Q: What does RPBE + harmonic transition-state theory on rescaled r²SCAN geometries and vibrations give for Cl interstitial migration in RuO2 [P42/mnm] (ground state Cl_O with the O atom pushed out, slow direction lying in (001)) (remark: not checked against measurements; run without spin, though r2SCAN would give the crystal moments; one saddle of the network is mostly a move of host atoms, with an assumed prefactor; an unconverged hop may be higher; most of the impurity would be trapped at vacancies, so a measured diffusivity would be lower; reaching this path from the most stable site may cost more)?
A: The log10 of the diffusivity in m²/s (100 °C) is -21.9, the log10 of the diffusivity in m²/s (400 °C) is -15.6, the log10 of the diffusivity in m²/s (800 °C) is -12.6, the activation energy of diffusion (Arrhenius slope at 400 °C) is 1.05 eV and the log10 of the diffusion prefactor D0 in m²/s (400 °C) is -7.7.

Task: estimate the r²SCAN+rVV10 + harmonic transition-state theory on rescaled r²SCAN geometries and vibrations result for S interstitial migration in TiAlN2 [I41/amd] (S on the N site with that atom kicked out in the ground state, along the fastest diffusion direction, in the (001) plane) (remark: not checked against measurements; the small cell strains the interstitial, raising its energy; the small cell strains the saddle, raising its energy; one saddle of the network is mostly a move of host atoms, with an assumed prefactor; a lower path may have been missed; most of the impurity would be trapped at vacancies, so a measured diffusivity would be lower).
Answer: log10 of the diffusivity in m²/s (100 °C) -55.5, log10 of the diffusivity in m²/s (400 °C) -33.9, log10 of the diffusivity in m²/s (800 °C) -23.8, activation energy of diffusion (Arrhenius slope at 400 °C) 3.60 eV and log10 of the diffusion prefactor D0 in m²/s (400 °C) -7.0